Calculated properties

Within r²SCAN+rVV10, Pt2SbTe3 (P-3m1) is found to have a shortest Pt–Te distance of 2.67 Å and a shortest Pt–Sb distance of 2.73 Å.
CsHg2AuCl8 (P-1) was studied in r²SCAN+rVV10, where its shortest Au–Cl distance equals 2.31 Å, its shortest Hg–Cl distance equals 2.32 Å and its shortest Cs–Cl distance equals 3.40 Å.
La4AuAl3 (P4/mmm) was studied in r2SCAN, where its shortest La–Au distance equals 3.27 Å and its shortest La–Al distance equals 3.29 Å.
Cs2RbTiCl6 (C2/m) was studied in r²SCAN+U+rVV10, where its shortest Ti–Cl distance equals 2.42 Å, its shortest Rb–Cl distance equals 3.08 Å and its shortest Cs–Cl distance equals 3.53 Å.
Within r²SCAN+rVV10, La4AuTeSe2 (P2/m) is found to have a shortest La–Se distance of 3.02 Å, a shortest La–Au distance of 3.08 Å and a shortest La–Te distance of 3.19 Å.
Within r2SCAN, In6Al7 (R-3m) is found to have a shortest Al–Al bond length of 2.79 Å and a shortest In–Al distance of 3.03 Å.
KCaI2Br (P21/m) was studied in r²SCAN+rVV10, where its shortest Ca–Br distance equals 2.76 Å, its shortest Ca–I distance equals 3.12 Å and its shortest K–Br distance equals 3.18 Å.
Within r²SCAN+rVV10, Rb3CaNp2S6 (C2/m) is found to have a shortest Np–S distance of 2.77 Å, a shortest Ca–S distance of 2.86 Å and a shortest Rb–S distance of 3.27 Å.
Within r2SCAN, Sc5Ru4Sn (P4/mmm) is found to have a shortest Sc–Ru distance of 2.69 Å and a shortest Sc–Sn distance of 3.10 Å.
Within r2SCAN, CrCoRh4Ga2 (P4/mmm) is found to have a shortest Cr–Rh distance of 2.58 Å, a shortest Rh–Ga distance of 2.58 Å and a shortest Co–Rh distance of 2.59 Å.
Within r²SCAN+rVV10, RbTaSiS5 (P-1) is found to have a shortest Si–S distance of 2.10 Å, a shortest Ta–S distance of 2.31 Å and a shortest Rb–S distance of 3.38 Å.
BaMn2Ru4O11 (C2/c) was studied in r²SCAN+U, where its shortest Mn–O distance equals 1.94 Å, its shortest Ru–O distance equals 1.96 Å and its shortest Ba–O distance equals 2.83 Å.
ScAgSn (P-62m) was studied in r2SCAN, where its shortest Ag–Sn distance equals 2.74 Å and its shortest Sc–Sn distance equals 3.03 Å.
Within r2SCAN, La2Cr3O12 (Fddd) is found to have a shortest Cr–O distance of 1.61 Å and a shortest La–O distance of 2.37 Å.
Zr6CI14 (Cmce) was studied in r²SCAN+rVV10, where its shortest Zr–C distance equals 2.28 Å and its shortest Zr–I distance equals 2.85 Å.
Within r²SCAN+U, Ni2InSnO6 (R3) is found to have a shortest Ni–O distance of 1.99 Å, a shortest Sn–O distance of 2.04 Å and a shortest In–O distance of 2.11 Å.
Within r2SCAN, MgGa4S7 (Pmn21) is found to have a shortest Ga–S distance of 2.26 Å and a shortest Mg–S distance of 2.44 Å.
Within r²SCAN+rVV10, CeH2Cl (P-3m1) is found to have a shortest Ce–H distance of 2.28 Å and a shortest H–Cl distance of 2.86 Å.
Ca2FeRhO6 (P21/c) was studied in r²SCAN+U, where its shortest Rh–O distance equals 1.93 Å, its shortest Fe–O distance equals 1.97 Å and its shortest Ca–O distance equals 2.32 Å.
KCu2FeCl6 (P-1) was studied in r²SCAN+U+rVV10, where its shortest Cu–Cl distance equals 2.23 Å, its shortest Fe–Cl distance equals 2.38 Å and its shortest K–Cl distance equals 3.21 Å.
Cs2Be2AsP (Cm) was studied in r²SCAN+rVV10, where its shortest Be–P distance equals 2.14 Å, its shortest Be–As distance equals 2.20 Å and its shortest Cs–Be distance equals 3.48 Å.
Tl2ScF5 (C2/c) was studied in r2SCAN, where its shortest Sc–F distance equals 2.00 Å and its shortest Tl–F distance equals 2.66 Å.
Within r²SCAN+rVV10, C15H18ClNO4S (P21) is found to have a shortest H–O distance of 1.01 Å, a shortest C–H distance of 1.08 Å, a shortest C–O distance of 1.21 Å, a shortest C–N distance of 1.35 Å, a shortest C–C bond length of 1.39 Å and a shortest C–Cl distance of 1.74 Å.
Within r²SCAN+rVV10, C11H12ClFN2O2 (P-1) is found to have a shortest C–Cl distance of 1.73 Å.
YPtZn (Pnma) was studied in r2SCAN, where its shortest Pt–Zn distance equals 2.64 Å and its shortest Y–Pt distance equals 2.90 Å.
Ba2Mg12Si7 (P-6) was studied in r2SCAN, where its shortest Mg–Si distance equals 2.63 Å and its shortest Ba–Si distance equals 3.44 Å.
Within r2SCAN, Tm2Au2In (P4/mbm) is found to have a shortest Au–Au bond length of 2.87 Å, a shortest Tm–Au distance of 2.89 Å and a shortest Au–In distance of 3.08 Å.
MgAg2Ga3 (Cmmm) was studied in r2SCAN, where its shortest Ag–Ga distance equals 2.72 Å and its shortest Mg–Ga distance equals 2.81 Å.
Within r2SCAN, BaCuAlP2 (Cmme) is found to have a shortest Cu–P distance of 2.19 Å, a shortest Al–P distance of 2.40 Å and a shortest Ba–P distance of 3.30 Å.
Ba2MgAu3Zn4 (P-4m2) was studied in r2SCAN, where its shortest Au–Zn distance equals 2.66 Å, its shortest Mg–Zn distance equals 2.74 Å and its shortest Ba–Au distance equals 3.42 Å.
Within r²SCAN+rVV10, C14H9ClN4O5S (P-1) is found to have a shortest H–N distance of 1.01 Å, a shortest C–H distance of 1.08 Å, a shortest O–N distance of 1.22 Å, a shortest C–O distance of 1.23 Å, a shortest C–N distance of 1.34 Å and a shortest C–C bond length of 1.38 Å.
Ca2PtGe2 (P4/mbm) was studied in r2SCAN, where its shortest Ge–Ge bond length equals 2.59 Å, its shortest Pt–Ge distance equals 2.60 Å and its shortest Ca–Ge distance equals 2.95 Å.